Simulation summary

| Crystal | Symmetry | Functional | Remark | E_f [eV atom⁻¹] |
|---|---|---|---|---|
| Nb2Ru | I4/mcm, #140 | MACE-MPA-0 (machine-learned potential) | - | -0.1 |
| La3Y2LuSb3Bi3 | Cm | vdW-DF-cx | doubtful: it includes the strain energy of another functional's geometry | -1.1 |
| Hf3SSeTe4 | P1, #1 | r²SCAN+D3(BJ)+SOC | doubtful: it includes the strain energy of another functional's geometry | -1.2 |
| Al2PdPt | P4/mmm, #123 | SCAN | - | -1.1 |